DFT-r2SCAN gives Ti$_3$Ru(100) (space group #71) (thickness t = 9.2 Å) a work function of 3.44 eV.
SevenNet-l3i5 (machine-learned potential) gives Co$_5$CuAl$_6$ (space group #65) a lowest optical phonon at the zone centre (negative if imaginary) of 92.26 cm⁻¹.
DFT-PBEsol predicts that nickel replacing iridium (NiIr) in HfIrAl$_2$ (space group #63) (sublattice concentration 1/8) has a density of states within about 0.4 eV of the Fermi level of 0.433 states/eV per atom.
optB88-vdW gives Ta substituting for V (site 2 of 2) in V4InC2Sb (space group P-6m2) (1 in 16) (remark: doubtful: it includes the strain energy of another functional's geometry) a substitution energy of -0.09 eV.
vdW-DF gives a neutral Sn vacancy (site 1 of 2) in Pb3TiSn2O9 (space group P3m1) (30-atom cell, from the pure elements) (remark: doubtful: it includes the strain energy of another functional's geometry) a formation energy of 8.69 eV.
DFT-r2SCAN predicts that Cs$_2$HfBr$_4$ClI (space group #107) has a density of 4.509 g/cm³, a mean distance to the nearest neighbour of 2.889 Å, a lattice constant a of 7.856 Å, a lattice constant c of 11.05 Å, a mean distance from Br to its nearest neighbour of 2.611 Å and a mean distance from Cl to its nearest neighbour of 2.422 Å.
DFT-PBEsol gives a neutral aluminum vacancy (VAl) in CuGa$_4$Al (space group #140) (24-atom supercell, referenced to the pure elements) a formation energy of 0.05 eV.
DFT-HSE06 gives the (10-10) surface of CdCN2 (space group R-3m) (6.1 Å film) a theoretical smallest direct gap of 1.606 eV.
TASK gives Au$_3$Ag$_2$Sn$_2$(001) (space group #12) (thickness t = 12.7 Å) a density of states within about 0.2 eV of the Fermi level of 0.252 states/eV per atom.
DFT-HSE06 predicts that cadmium replacing indium (CdIn) in InGa$_3$PAs$_3$ (space group #160) (sublattice concentration 1/4) has a theoretical gap between filled and empty levels of 0.000 eV.
DFT-PBEsol predicts that the (001) surface of Ag3In (space group Pmmn) (15.3 Å film) has a surface energy of 0.79 J/m².
r2SCAN+SOC gives TaMoN2 (space group P-6m2) a theoretical band gap of 0.00 eV.
DFT (LDA) gives Ru$_2$Al$_3$(101) (space group #139) (thickness t = 12.0 Å) (remark: doubtful: it includes the strain energy of another functional's geometry) a surface energy of 2.88 J/m².
optB88-vdW gives a neutral nickel vacancy (VNi) in RuNi$_4$ (space group #87) (30-site supercell) a density of states within about 0.4 eV of the Fermi level of 1.626 states/eV per atom.
DFT-HSE06 predicts that the (010) surface of Sr2ZnNBi (space group P21/m) (4.2 Å film) has a mean distance to the nearest neighbour of 2.327 Å, a distance between the film's outermost nuclei of 3.034 Å and a shortest distance between two atoms of 1.858 Å.
DFT-r2SCAN predicts that a (101) film of VMo4Si3 (about 11 Å thick (on the ordered crystal's own axes), with W for the outermost Mo) has a density of states within about 0.2 eV of the Fermi level of 0.760 states/eV per atom.
OFR2 predicts that iodine replacing tellurium (ITe) (4-fold site) in Rh$_3$Te$_8$ (space group #148) (sublattice concentration 1/24) has a substitution energy of 0.64 eV.
DFT-HSE06 predicts that sodium replacing potassium (NaK) in K$_2$Te$_3$ (space group #62) (sublattice concentration 1/24) has a theoretical widest gap near the Fermi level of 1.330 eV and a theoretical gap between filled and empty levels of 1.330 eV.
DFT-r2SCAN gives a neutral Tl vacancy in Na2LiTlCl6 (space group R3) (40-atom cell, from the pure elements) a formation energy of 5.79 eV.
r2SCAN+D3(BJ)-ATM+SOC predicts that Ba$_2$AuCuAs$_2$(11$\bar{2}$0) (space group #187) (thickness t = 11.0 Å) (remark: doubtful: it includes the strain energy of another functional's geometry) has a surface energy of 0.83 J/m².
DFT-HSE06 gives the (100) surface of Sr2TiPtO6 (space group I4/m) (11.0 Å film) a surface energy of 1.31 J/m².
DFT-PBEsol gives titanium replacing bismuth (TiBi) in YCd$_2$BiO$_6$ (space group #146) (sublattice concentration 1/4) a net spin moment of the cell of 1 μB and a largest spin moment on one atom of 0.168 μB.
DFT-PBEsol predicts that InGa$_5$Al$_2$N$_4$P$_4$ (space group #1) (remark: doubtful: it relaxed to a cell whose proportions differ from the given one's by over 8%) has a formation energy of -0.32 eV per atom.
PET-OMAD-S (machine-learned potential) gives Rb3LaCl6 (space group C2/m) a formation energy of -2.02 eV per atom.
DFT-r2SCAN gives Ti$_5$Ru$_3$(110) (space group #123) (thickness t = 4.3 Å) a surface energy of 2.33 J/m².
DFT-HSE06 predicts that nickel replacing titanium (NiTi) in HfGa2-type TiAl$_2$ (sublattice concentration 1/8) has a density of states within about 0.4 eV of the Fermi level of 0.319 states/eV per atom.
DFT-HSE06 predicts that Al$_2$PSb(11$\bar{2}$0) (space group #160) (thickness t = 4.1 Å) has a mean distance to the nearest neighbour of 2.411 Å, a distance between the film's outermost nuclei of 2.992 Å and a shortest distance between two atoms of 2.286 Å.
rMS-RPBEl gives CaAu$_2$In$_2$ (space group #139) (remark: doubtful: it includes the strain energy of another functional's geometry) a formation energy of -0.54 eV per atom.
DFT-r2SCAN gives Zr$_2$CoSi$_2$(010) (space group #12) (thickness t = 3.8 Å) a density of states within about 0.2 eV of the Fermi level of 0.987 states/eV per atom.
BEEF-vdW predicts that Rb$_2$MoWBr$_{12}$ (space group #166) has a volume of 36.7 Å³ per atom.
DFT-r2SCAN predicts that AuAg$_4$(10$\bar{1}$1) (space group #166) (thickness t = 7.4 Å) has a work function of 4.29 eV.
r2SCAN+D3(BJ) gives CaMgV$_4$O$_{10}$ (space group #38) (remark: doubtful) a hole mass (harmonic mean over directions) of 7.681 m_e.